According to r2SCAN meta-GGA, boron nitride (space group F-43m) (pure shear stress on the (111) plane in the [-1-12] direction) has an interatomic distance of the most elongated B-N neighbor pair at 0% applied shear strain of 1.563 Å, an interatomic distance of the most elongated B-N neighbor pair at 1.4% applied shear strain of 1.563 Å, an interatomic distance of the most elongated B-N neighbor pair at 3.5% applied shear strain of 1.565 Å, an interatomic distance of the most elongated B-N neighbor pair at 7% applied shear strain of 1.569 Å, an interatomic distance of the most elongated B-N neighbor pair at 10.5% applied shear strain of 1.577 Å and an interatomic distance of the most elongated B-N neighbor pair at 14% applied shear strain of 1.590 Å.